The recoil ejection of F from the surface of F-substituted H:Si(100)-(2×1) (5.1 F/nm² replacing H, originally one H per dimer atom) (fluorine at the very top of the slab, attached through 1 F–Si bond, recoiling perpendicularly outward, 0 K, 1.18 nm² cell) was studied in r²SCAN (remark: this method missed its lab check on differences between elements' cohesive energies), where its rigid dissociation energy for loss of neutral F (no atoms relaxed) equals 5.74 eV.